DFT results

Compound & Space group & System & experimental value & Method & Remark & Result \\
\hline
C$_{2}$Ge$_{5}$Si$_{5}$ & P3m1 & - & - & DFT (LDA) & doubtful: it includes the strain energy of another functional's geometry & formation energy 0.40 eV per atom \\
Zn$_{6}$WTeN$_{8}$ & Pm & uniaxially strained by +2.4% along [001] & - & DFT (PBEsol) & - & energy relative to the unstrained cell 3.912 meV/atom; uniaxial stress, positive in tension 4.379 GPa \\
In6Ga2Te7S & Amm2 & - & - & DFT (r2SCAN) & - & longest distance from In to its first shell of neighbours 3.672 Å \\
GeO$_{2}$ & Pnma & - & - & DFT (PBE) & doubtful & hole mass (harmonic mean over directions) 3.651 m_e \\
SrSe & Fm-3m & +2.4% shear strain between [001] and [110] & unstrained SrSe (NaCl structure, Fm-3m): band gap 3.81 eV (2 K, indirect, X-Gamma) & GW (G₀W₀@PBE) & - & theoretical band gap 3.32 eV \\
SnZrSSe$_{3}$ & Pm & - & - & PBE+D3(BJ) & - & volume 24.7 Å³ per atom \\
Eu4Sm5Ga4 & I4/m & - & - & PBE+U & - & volume 30.2 Å³ per atom \\
ZrSi$_{2}$O$_{6}$ & C222 & under biaxial strain of -4.5% in the (100) plane & - & DFT (PBEsol) & - & lattice constant a 5.413 Å; lattice constant b 9.473 Å; lattice constant c 5.740 Å; density 2.746 g/cm³; mean distance to the nearest neighbour 1.648 Å; shortest distance from Si to its first shell of neighbours 1.611 Å \\